Calculated properties

EAM (force field) run on TaW6 (Fmmm, no. 69) finished: lowest optical-branch frequency at the BZ center (negative for an imaginary mode) = 51.16 1/cm
PBEsol run on Pb3S2Se (Immm), +1.5% uniaxial strain along [100] finished: lowest optical-branch frequency at the BZ center (negative for an imaginary mode) = 31.88 1/cm
PBEsol run on InAlAsP (R3m, no. 160) finished: lowest optical-branch frequency at the BZ center (negative for an imaginary mode) = 66.05 1/cm
LDA run on B3PAsSb (Imm2, no. 44) finished: lowest optical-branch frequency at the BZ center (negative for an imaginary mode) = 139.0 1/cm
rigid-ion Morse (force field) run on rutile stannic oxide, (001) in-plane biaxial strain of -1.5% finished: lowest optical-branch frequency at the BZ center (negative for an imaginary mode) = 155.0 1/cm
MACE-MPA-0 (machine-learned potential) run on MgIr2O4 (Fd-3m, no. 227) finished: lowest optical-branch frequency at the BZ center (negative for an imaginary mode) = 101.6 1/cm
rigid-ion Morse (force field) run on ordered Sn0.5Ge0.5O2 (Cmmm, no. 65), +0.8% [100] uniaxial strain finished: lowest optical-branch frequency at the BZ center (negative for an imaginary mode) = 171.6 1/cm
PBE+D3(BJ) run on InTe (P63/mmc), on the lattice of InSe finished: lowest optical-branch frequency at the BZ center (negative for an imaginary mode) = 16.73 1/cm